Calculated properties

With r2SCAN+rVV10, we obtain for one triplet O2 molecule in amorphous Ta2O5 (at one cell's lowest site, centred 2.45 Å from the nearest atom of the undisturbed glass, closest contact O to O 2.60 Å) (remark: not checked against measurements; a learned potential made the glass; the search can miss sites where the gas takes an electron or reacts) an incorporation energy relative to the isolated gas species (negative if bound) of 0.00 eV and a zero-point energy correction to the solution energy of 0.05 eV.
With optB86b-vdW on r2SCAN geometries, we obtain for N-site Bi in Ta4N3 (I4/mmm, no. 139) (vacancy-ordered rock-salt structure, the lowest of the inequivalent sites) (remark: not checked against measurements) a solution energy of Bi relative to bulk Bi and N2 of 11.93 eV.
With HSE06 on r2SCAN geometries, we obtain for an extra Ca atom in hydrogenated amorphous silicon carbonitride (SiCN:H) with 21% H (charge 0, mean over cells' lowest sites) (remark: not checked against measurements; the glass is a bond-switching model; the guest binds to a flaw of the glass in some cells; the glass settled further in some cells) an E_sol (ref. free Ca atom) of -5.08 eV.
Calculations on the bound O–vacancy pair, with the vacancy on the Si site, in tantalum disilicide (P6222, no. 180) (O next to 1 Si, including the vacancy's formation, O taken from O2 gas, removed Si referred to the pure element) with RPBE on rescaled r2SCAN geometries (remark: not checked against measurements) yield a dissolution energy neglecting zero-point vibrations of 0.57 eV and a zero-point-corrected dissolution energy (zero-point term from r²SCAN) of 0.60 eV.